| Compound | Space group | System | Method | Workfunction [eV] | experiment |
|---|---|---|---|---|---|
| AuPdSn2 | - | (11-20) film, about 8 Å thick, with Ag for the outermost Sn | GGA-PBEsol | 4.87 | - |
| Fe | - | (001) slab, approx. thickness 9 Å, Co instead of the outermost Fe | GGA-PBEsol | 4.09 | - |
| rock-salt TiN(001) surface | Fm-3m | 8.4-Å-thick slab | GGA-PBEsol | 2.82 | TiN (Fm-3m): work function 3.74 eV (approximate value) |
| NiFe(11-20) surface | R-3m | 7.6-Å-thick slab | GGA-PBE | 4.21 | - |